Computed values

In₂Ga₂GeO₈ [C2/m, #12], -3% biaxial strain in the (001) plane | HSE06@PBE | calculated E_gap: 3.53 eV